Calculated properties

With DFT (r2SCAN), we obtain for Nd4SmTbTa2N8 in C2/m a formation energy of -1.54 eV/atom.
Calculations on inverse spinel cadmium orthostannate in #74 with G0W0@r2SCAN yield a calculated excess of the least direct gap over the band gap by G0W0, before the exciton of 0.04 eV.